First-principles data

Task: estimate the HSE06-D3(BJ)//r2SCAN+rVV10 result for the reaction SbH3(g) → SbH2* + H* (dissociative adsorption; SbH2 goes to the Ge atom and H to the Sn atom) at the two atoms of one dimer (bare Ge and bare Sn) on clean Ge(001)-(2×1) surface (2.56 nm² slab cell) (remark: r2SCAN+rVV10 missed its lab check on barriers; a barrierless path may exist; a lower path may exist).
Answer: activation energy from the adsorbed state 0.88 eV, ETS relative to separated reactants -0.18 eV and barrier for the reverse reaction 1.57 eV

Q: What does DD-PBE0 on HSE06 geometries give for C on N's site next to Mg on Al's site in wurtzite AlN (P63mc) (charge -1, spin 1/2, about C3v symmetry, nucleus: Mg with 3 N at 2.01 to 2.02 Å and 1 C at 2.16 Å, part of the defect, 2.16 Å from the atom with the most spin)?
A: The ²⁵Mg quadrupolar coupling constant CQ is 14.0 MHz and the net unpaired spin inside the atomic Voronoi polyhedron is 0.082 electrons.

Q: What does PBEsol ΔSCF on r2SCAN geometries give for the point defect Sb_Cd in sphalerite-type cadmium(II) telluride (charge +1, atom: Te with 3 Cd at 2.89 Å and 1 Sb at 2.97 Å, 3.0 Å from the defect) (remark: such values missed their lab check, which had only other elements)?
A: The ΔEB(Te 3d) relative to the perfect crystal is 0.30 eV.

Q: What does TASK give for interstitial H atom in the vicinity of the a-HfO2/a-In2O3 interface (depth of 0.6 Å in amorphous In2O3 from interface 1, 1 O neighbor(s) in charge state +1, 2 Hf and 1 In neighbor(s) in charge state -1) (remark: one site in one model; one charge is only metastable; its depth differs with its charge; the same calculation in HSE06 missed its lab check)?
A: The (+1/0) charge transition level above the a-In2O3 VBM is 4.90 eV and the (+1/-1) charge transition level above the a-In2O3 VBM is 2.78 eV.

Q: What does ωB97X-D3(BJ) give for the gas-phase ligand exchange AlHF2 + AlH3 → AlH2F + AlH2F?
A: The length of the newly formed Al–H bond in the product is 1.58 angstrom, the Mayer bond order of the new Al-H bond in the product is 0.96, the length of the newly formed Al–F bond in the product is 1.66 angstrom, the Mayer bond order of the new Al-F bond in the product is 1.08 and the charge on the aluminum centre in the product by Hirshfeld partitioning is 0.61 e.

Q: What does PBEsol ΔSCF on r2SCAN+rVV10 geometries give for a surface Ir atom (bonded to 9 Ir, and to Cl of the adsorbate; level with the adsorbate-free surface's top heavy atom; one of 5 alike) beside the adsorbed product of the step MoCl5 → MoCl4* + Cl* on pristine iridium (111) substrate (coverage 0.98 × 10¹⁴ cm⁻²) (remark: its lab check passed, but had no case like this; the product may have lower forms)?
A: The BE(Ir 4f7/2) relative to the Fermi edge with single-line experimental calibration is 60.49 eV and the ΔBE(Ir 4f7/2) vs. the substrate peak is -0.32 eV.

Task: estimate the r2SCAN+rVV10 result for antipolar orthorhombic (Pbca) HfO2 with Er on 6.25% of the cation sites and compensating vacancies on 1.56% of the O sites (clamped to the polar phase's (111) plane at 0% biaxial strain, in its own lowest orientation, one quasi-random Hf30Er2O63 cell).
Answer: average effective coordination number of Er 6.9, average length of bonds to Er 2.276 angstrom, average effective coordination number of Hf 6.7, average length of bonds to Hf 2.128 angstrom, average effective coordination number of O 3.4 and average length of bonds to O 2.133 angstrom

Q: What does HSE06 give for an O vacancy with added 2 F near the interface of Al-doped HfO2/SiO2 on Si(001) (0.5 Å into the amorphous SiO2 from interface 2, the first interface of SiO2 with HfO2) (remark: one site in one model)?
A: The net spin moment, q = 0 is 0.00 μB.